When the reaction O-H* + O-Si(nPr)(OMe)2* → (O)2Si(nPr)(OMe)* + MeOH (later ligand exchange; following O-H* + Si(nPr)(OMe)3 → O-Si(nPr)(OMe)2* + MeOH; the grafted Si is bonded to one O of the surface) on a-SiO2 surface, OH coverage 4.1 nm⁻² (lateral cell area of 1.45 nm²) is calculated with r2SCAN+rVV10 (remark: one patch of a glass that a learned potential made), the Si–O distance for the bond formed in the reaction, in the product is 1.67 Å and the H–O distance for the bond formed in the reaction, in the product is 0.97 Å.